Calculated properties

At the DFT-PBEsol level, the (11-20) NaBC surface (P63/mmc) (film thickness 7.0 Å) shows a computed Eg of 1.1 eV.